DFT-r2SCAN predicts that CaPd₂Ge₂ (P4/nmm) has a ρ of 7.04 g/cm^3, a decomposition energy (negative if stable) of 32 meV/atom, a cohesive energy per atom of 4.31 eV per atom and a DOS at EF of 0.45 per eV per atom.
DFT-r2SCAN predicts that TlCuHfS₃ (Cmcm) has a ρ of 7.00 g/cm^3, a decomposition energy (negative if stable) of -66 meV/atom and a cohesive energy per atom of 4.70 eV per atom.
DFT-r2SCAN gives BaPbBr₃Cl (Pmc2₁) a ρ of 5.43 g/cm^3 and a cohesive energy per atom of 3.59 eV per atom.
r²SCAN+rVV10 gives CdP₄ (P2₁/c) a ρ of 3.85 g/cm^3, a decomposition energy (negative if stable) of -30 meV/atom and a cohesive energy per atom of 3.24 eV per atom. When it is measured, the density is 3.9 g/cm³ (monoclinic).
DFT-r2SCAN gives CaGe₂As₂ (R3̄m) a ρ of 4.94 g/cm^3, a decomposition energy (negative if stable) of 107 meV/atom, a cohesive energy per atom of 3.59 eV per atom and a DOS at EF of 0.03 per eV per atom.
DFT-r2SCAN gives BeSnF₄ (C2) a ρ of 3.85 g/cm^3, a decomposition energy (negative if stable) of 9 meV/atom and a cohesive energy per atom of 4.71 eV per atom.
r²SCAN+rVV10 gives LiMgGaAs₂ (Fdd2) a ρ of 3.99 g/cm^3, a decomposition energy (negative if stable) of 79 meV/atom and a cohesive energy per atom of 3.15 eV per atom.
DFT-r2SCAN predicts that Be₂VN₃ (Pna2₁) has a ρ of 3.54 g/cm^3 and a cohesive energy per atom of 5.52 eV per atom.
DFT-r2SCAN predicts that Li₂Sn₂Te₃ (R3̄m) has a ρ of 5.23 g/cm^3, a decomposition energy (negative if stable) of 40 meV/atom and a cohesive energy per atom of 2.98 eV per atom.
r²SCAN+rVV10 gives NaGaCl₄ (P2₁2₁2₁) a ρ of 2.61 g/cm^3, a decomposition energy (negative if stable) of -63 meV/atom and a cohesive energy per atom of 3.26 eV per atom.
rev-vdW-DF2 predicts that LuOI (P4/nmm) has a ρ of 7.73 g/cm^3 and a decomposition energy (negative if stable) of -80 meV/atom.
r²SCAN+rVV10 predicts that Na₃PO₂S₂ (Cmc2₁) has a ρ of 2.27 g/cm^3, a decomposition energy (negative if stable) of 41 meV/atom and a cohesive energy per atom of 4.06 eV per atom.
r²SCAN+rVV10 gives RbLuHfO₄ (P2/m) a ρ of 6.76 g/cm^3, a decomposition energy (negative if stable) of 72 meV/atom and a cohesive energy per atom of 6.70 eV per atom.
DFT-r2SCAN gives Pt3CdGa2 (R3m) a ρ of 13.77 g/cm^3, a decomposition energy (negative if stable) of 192 meV/atom, a cohesive energy per atom of 4.38 eV per atom and a DOS at EF of 0.28 per eV per atom.
DFT-r2SCAN gives SrCa2Mg6N6 (P-3m1) a ρ of 3.27 g/cm^3, a decomposition energy (negative if stable) of 2 meV/atom and a cohesive energy per atom of 3.94 eV per atom.
r²SCAN+rVV10 predicts that Rb2C6H (P-3m1) has a ρ of 2.86 g/cm^3, a decomposition energy (negative if stable) of 4 meV/atom, a cohesive energy per atom of 5.68 eV per atom and a DOS at EF of 0.21 per eV per atom.